- rhombohedral Cd3Mg2SSe4 (space group R3m, No. 160): HISS calculated band gap Eg 2.40 eV
- orthorhombic SrGa2Se2Te2 (space group Cccm, No. 66): HSE volume per atom 30.7 Å3/atom
- ZrV2S4Se2 (space group P-3m1), -0.75% biaxial strain in the (0001) plane: rVV10 magnetic moment per atom 0.23 μB/atom
- rhombohedral Li2NaInCl6 (space group R3, No. 146), -2.4% biaxial strain in the (10-10) plane: HSE (remark: without LO-TO splitting) highest phonon wavenumber at q = 0 (without LO–TO splitting) 286 cm-1